With PET-OMAD-S (machine-learned potential), we obtain for cubic boron nitride (space group F$\bar{4}$3m) (remark: doubtful: it includes the strain energy of another functional's geometry) an E − E(P63/mmc) of -38.80 meV/atom. Calculations on monoclinic K$_{2}$AuF$_{4}$ (potassium gold fluoride) (space group C2/m) (initial space group P2/c) with SevenNet-0 (machine-learned potential) yield an E − E(C2/m) of 0.00 meV/atom. Calculations on orthorhombic Fe-Co compound Fe$_{3}$Co$_{5}$ (space group Amm2) (-2.4% isotropic strain within the (001) plane) with PBEsol yield a maximum distance from Fe to its first-shell neighbors of 2.538 angstrom and a strain component in the direction normal to (001) of 2.664 %. With HSE06@PBE, we obtain for CsCaBr3 (space group P63/mmc) a calculated minimum direct band gap of 5.426 eV.